First-principles data

formula & symmetry & case & theory & remark & result \\
\hline
Ba2SrTaO6 & C2/m & (010) surface, 12.1 Å film & HISS & doubtful: it includes the strain energy of another functional's geometry & surface energy 0.89 J/m2 \\
RuFeSi & Cmcm & - & PET-OMat-S (machine-learned potential) & - & shear modulus (Hill average) 71.90 GPa; Young's modulus (Hill average) 190.5 GPa; Poisson's ratio (Hill average) 0.325 \\
tetragonal TiMoN & P4/nmm & - & PET-MAD-S 1.6 (machine-learned potential) & - & shear modulus (Hill average) 128.8 GPa; Young's modulus (Hill average) 327.3 GPa; elastic constant C11 404.4 GPa; elastic constant C12 131.7 GPa; elastic constant C13 159.5 GPa; elastic constant C33 435.7 GPa \\
monoclinic CoC$_6$N$_6$H$_8$O$_2$ & C2/m & neutral v$_{\mathrm{H}}$ defect (site 2 of 3), 46 atoms per supercell & r2SCAN+rVV10 & - & net spin moment of the cell 7 μB; largest spin moment on one atom 2.874 μB \\